First-principles data

RhRu₂ (0 0 1) (space group C2/m, no. 12), 18.4 Å thick; PBEsol; work function φ 5.07 eV
Ge₂P₂Te (space group P3̄m1, no. 164), two-dimensional crystal, 3-layer-thick film; rSCAN; work function φ 5.23 eV
Ni₂CoSi₆ (1 0 0) (space group Immm, no. 71), 3.8 Å thick; PBE; work function φ 4.63 eV
BiGaZnNi (112̄0) (space group P3m1, no. 156), 6.1 Å thick; RPBE; work function φ 4.05 eV